At the r2SCAN level, YCrC$_2$ (space group P6$_3$/mmc, No. 194) shows a CIE L* of 72, a CIELAB a* of 1, a b* value of 2 and a CIELAB chroma of 2.
At the r2SCAN level, PtAg$_5$ (space group Cmmm, No. 65) shows a CIE L* of 82, a CIELAB a* of 3, a b* value of 4 and a CIELAB chroma of 5.
According to r2SCAN, Ti$_2$AuAl$_3$ (space group R$\bar{3}$m, No. 166) has a CIE L* of 77, a CIELAB a* of 0.00, a b* value of 9 and a CIELAB chroma of 9.
At the r2SCAN level, Y$_4$RhAu$_3$ (space group P4/mmm, No. 123) shows a CIE L* of 69, a CIELAB a* of 11, a b* value of 11 and a CIELAB chroma of 16.